compound & space group & method & calculated blueshift of the absorption onset from the bandgap [eV] & threshold energy for direct absorption of 10 per micrometer [eV] & direct optical absorption coefficient α at λ = 589 nm [per μm] & photovoltaic efficiency limit of a 0.5 μm film from direct optical transitions [%] \\
\hline
TlTaSe3 & Pnma & r²SCAN+rVV10 shifted to the HSE06 gap & 0.19 & 1.05 & 8.6 & 18.1 \\